DFT results

| Formula | Symmetry | System | Method | Remark | Result |
|---|---|---|---|---|---|
| SrPt2Zn3 | P6/mmm | - | hybrid DFT (HSE06) | - | density of states within about 0.4 eV of the Fermi level 0.318 states/eV per atom |
| (110) Pd2ZrMg surface | #123 | 4.5 Å film | hybrid DFT (HSE06) | - | theoretical band gap 0.00 eV |
| Zn6CdMgS8 | #111 | - | DFT (r2SCAN) | - | lattice constant a 5.486 Å; lattice constant c 10.96 Å |
| AlMo2Ti3 | #123 | - | DFT (PBEsol) | - | density of states within about 0.4 eV of the Fermi level 1.018 states/eV per atom |
| ScPt2Si2 | P4/nmm | Ta substituting for Sc, 1 in 8 | HSEsol | - | density of states within about 0.4 eV of the Fermi level 0.293 states/eV per atom |
| Sn3Ge8Si3 | #1 | In dopant on a Si site (next to 4 Ge), 1 in 6 | DFT (r2SCAN) | - | substitution energy 0.09 eV |
| (11-20) Ga3B2P3Sb2 surface | #160 | 7.5 Å film | vdW-DF2 | doubtful: it includes the strain energy of another functional's geometry | surface energy 0.21 J/m2 |
| PtNbSi | #62 | - | r2SCAN+SOC | - | density of states within about 0.4 eV of the Fermi level 0.525 states/eV per atom |
| Sr2AgGa | Amm2 | (010) surface, 6.8 Å film | DFT (r2SCAN) | - | work function 3.01 eV |
| (100) SnGe3 surface | #10 | 20.5 Å film, hydrogen-capped | DFT (r2SCAN) | doubtful: a label or description may not fit the structure that was computed | surface energy relative to the bulk and H2 molecules 0.273 J/m² |
| Sn4Au3Ba2As | #115 | neutral Au-on-Sn antisite (site 1 of 3), 30-atom cell | hybrid DFT (HSE06) | - | density of states within about 0.4 eV of the Fermi level 0.379 states/eV per atom |
| Pd6IrCo5 | #156 | middle pair | DFT (r2SCAN) | - | lattice constant a 5.357 Å; lattice constant c 12.95 Å; shortest distance between the two Ir atoms 3.627 Å |